First-principles data

Nb solute atom at the [1$\bar{1}$0]-axis Σ3 symmetric tilt CSL boundary on the (112) plane of bcc Mo, areal solute density 1/0.73 nm⁻² | RPBE (remark: the same calculation in r2SCAN missed its lab check) | min E$_{seg}$ vs. substitutional solute in bulk Mo (E$_{seg}$ < 0: segregation favored): 0.04 eV